Simulation summary

The (20-21) face of Ba2LiNa6 in #164 was studied in r2SCAN+rVV10, where its vacuum work function equals 2.7 eV.